When a (100) slab of CoCuLaP₂ [I4̄m2] (3.9 Å film) is calculated with rMS-RPBEl, the D(E) averaged from about 0.2 eV below to about 0.2 eV above E_F is 0.420 states/eV per atom. We ran WC on a (001) slab of FOV [P4₁2₁2] (6.1 Å film) (remark: doubtful) and found that its work function Φ is 3.92 eV. We ran r²SCAN+rVV10 on a sheet of MoTlOCl4 [C2] (2 layers) and found that its maximum site-projected spin moment is 0.469 Bohr magnetons. When a (112̄0)-oriented slab of CF₂Y₂ (about 7 Å thick (on the ordered crystal's own axes)) is calculated with HSEsol, the theoretical minimum direct energy gap is 1.925 eV. We ran SevenNet-0 (machine-learned potential) on FInO₃Se [P1̄] and found that its formation energy is -1.43 eV/atom. When Sr substituting for K (9-fold site) in KInBr3 [P-3] (1 in 8) is calculated with DFT-LDA (remark: doubtful: the moment doesn't fit the electron count, so bands are partly filled on this k-mesh), the total magnetization of the cell is 0.775 Bohr magnetons and the maximum site-projected spin moment is 0.153 Bohr magnetons. We ran PET-OMat-S (machine-learned potential) on Br substituting for S (site 2 of 2) in MgCd2S3 [Immm] (1 in 15) and found that its ΔE_sub is -0.09 eV. We ran PET-OMat-S (machine-learned potential) on Co₂Fe₃MnSiSn [P4̄m2] and found that its V/N is 12.1 Å3/atom. We ran r2SCAN meta-GGA on a (010) slab of IrSi [P2₁/c] (15.9 Å film) and found that its surface energy per unit area is 2.21 J/m^2. When a (010) slab of ordered In₀.₈Al₀.₂P₀.₂Sb₀.₈ [Imm2] (11.2 Å film) is calculated with HLE17, the electron affinity is 4.74 eV. When Ca6CoNiMn2O12 [R32] is calculated with r²SCAN0 (remark: not the ground state; doubtful: it includes the strain energy of another functional's geometry), the energy of mixing ΔE_mix (reference states: Ca₃CoMnO₆ and Ca₃NiMnO₆, both in space group R3̄c) is 0.251 meV/atom. When a (010) slab of ordered Sr₀.₅Ca₀.₅O₂ [C2/m] (9.5 Å film) is calculated with r2SCAN meta-GGA, the electron affinity is 1.16 eV. We ran HSEsol on a (101̄0) slab of In₅Sr [P6/mmm] (4.5 Å film) and found that its theoretical bandgap energy is 0.00 eV. When a neutral Si interstitial in Ge4SiC [I-4m2] (30-atom cell) is calculated with MVS, the D(E) averaged from about 0.4 eV below to about 0.4 eV above E_F is 0.031 states/eV per atom. We ran HSE06 hybrid DFT on a (010) slab of Nb₂Se₄V [C2/m] (3.4 Å film) (remark: not the ground state; doubtful) and found that its theoretical bandgap energy is 0.98 eV. We ran DFT (PBEsol) on Cu₂NiSb₄ [C2/m] (remark: doubtful: the cells may differ in a second way, such as a distortion that only some of them made, so their differences needn't come from the stated change) and found that its V/N is 19.6 Å3/atom. When a (101) slab of AsSTh [P4/nmm] (14.3 Å film) is calculated with SG4, the work function Φ is 3.78 eV. We ran r2SCAN meta-GGA on a neutral Ba vacancy in Ba2MgZn3Al4 [P-4m2] (30-atom cell) and found that its mean outward relaxation of the nearest neighbours around the defect is -0.059 Å and its largest displacement of a host atom is 0.154 Å. We ran HSE06 hybrid DFT on Pd13Ni2 [P-1] and found that its D(E) averaged from about 0.4 eV below to about 0.4 eV above E_F is 0.571 states/eV per atom, its spin polarisation near the Fermi level is -60.69 % and its maximum site-projected spin moment is 1.530 Bohr magnetons. We ran DFT (PBEsol) on Cs2NaLaBr4Cl2 [I4/mmm] (remark: doubtful: the cell and its end members may not have kept one structure) and found that its energy of mixing ΔE_mix (reference states: Cs₂NaLaCl₆ and Cs₂NaLaBr₆, both in space group I4/mmm) is 0.722 meV/atom. We ran DFT (PBEsol) on a (112̄0) slab of In₂La₂NiPt₃ [P3m1] (4.6 Å film) and found that its D(E) averaged from about 0.2 eV below to about 0.2 eV above E_F is 0.494 states/eV per atom. When a (100) slab of InLaOSe₂ [P4/nmm] (4.1 Å film) is calculated with HLE17, the theoretical bandgap energy is 1.68 eV. When a (101̄1) slab of Co₂Ni₂Pt [R3̄m] (8.9 Å film) is calculated with r2SCAN meta-GGA, the surface energy per unit area is 2.07 J/m^2. We ran DFT (PBEsol) on a (100) slab of BrNZn₂ [Pna2₁] (15.5 Å film) and found that its surface energy per unit area is 0.66 J/m^2. We ran DFT (PBEsol) on a (100) slab of MnSe₄SiTl₂ [I4̄2m] (7.9 Å film) (remark: not the ground state) and found that its maximum site-projected spin moment is 4.220 Bohr magnetons. We ran DFT (PBEsol) on Ga₂Ir₂NiSiTi₃ [Amm2] and found that its formation energy is -0.81 eV/atom. When a neutral Cᵢ center in Al₄Au₈Y [C2/m] (26-atom cell, from the pure elements) is calculated with HSE06 hybrid DFT (remark: doubtful: it includes the strain energy of another functional's geometry), the defect formation enthalpy ΔH_f is 3.20 eV. We ran r²SCAN+SOC on a neutral Bi_Te center in BiLa₂Te [I4₁/amd] (32-atom cell, from the pure elements) (remark: doubtful: it includes the strain energy of another functional's geometry) and found that its defect formation enthalpy ΔH_f is 1.04 eV. We ran HSE06 hybrid DFT on a Sn_Sb center in ordered Cs₀.₅Rb₀.₅CdSb [P3̄m1] (1 in 8) (remark: doubtful: the run may have ended in a false, metastable or unconverged electronic or spin state) and found that its theoretical maximum bandgap in the neighbourhood of the Fermi energy is 0.423 eV, its theoretical gap between the highest occupied and lowest unoccupied levels is 0.000 eV, its total magnetization of the cell is 0.000 Bohr magnetons and its maximum site-projected spin moment is 0.000 Bohr magnetons. When a neutral Cᵢ center in AuCu₂Pd₅ [I4/mmm] (32-atom cell) is calculated with vdW-DF2, the D(E) averaged from about 0.4 eV below to about 0.4 eV above E_F is 0.736 states/eV per atom. When a neutral Ti vacancy (6-fold site) in Ti3Nb2Al2C3 [R-3m] (40-atom cell) is calculated with r²SCAN+SOC, the D(E) averaged from about 0.4 eV below to about 0.4 eV above E_F is 0.315 states/eV per atom. We ran r²SCAN+SOC on a (110) slab of Hf₅In [P4/mmm] (8.8 Å film) and found that its work function Φ is 3.92 eV.